DFT results

Formula & Case & Method & Remark & Nuclear quadrupole coupling constant C_Q of ¹⁷O [MHz] \\
\hline
low-density non-crystalline InGaZnO$_4$ (mass density 4.75 g/cm³) & O atom (bonded to 2 In and 2 Zn; 3.30 Å from the defect) at an O vacancy (charge +2; the missing O was bonded to 3 In and 1 Ga; nearest metals In at 2.0 Å, Ga at 2.2 Å, In at 2.4 Å, In at 2.8 Å and Zn at 3.5 Å) & LAK on r2SCAN geometries & such values missed their lab check; a learned potential made the glass; the sign means little, as η is near 1 & 2.29 \\